Simulation summary

the P-decorated Σ9 [1-10] (221) symmetrical tilt GB in CsCl-type NiAl (P on Al sites) (GB solute coverage = 1.35 atoms nm⁻²) was studied in r²SCAN (remark: not checked against measurements; a lower structure may exist), where its lowest segregation energy relative to the same kind of site in bulk NiAl (negative if bound) equals -1.03 eV.